## aqueous [Zr(C5HF6O2)(OH)3(H2O)] complex, octahedral, singlet, ligand bound by 2 carbonyl O; ligand, in any protonation state: hexafluoroacetylacetonate
B3LYP-D4/C-PCM with 12 explicit outer waters results
mean d(Zr–O_CO): 2.250 Å
mean Zr–O(hydroxo) distance: 1.999 Å
average Zr–O distance to the coordinated water molecules: 2.325 Å
number of H-bonds donated to outer-shell waters: 5
H-bond count with outer waters (solute as acceptor): 4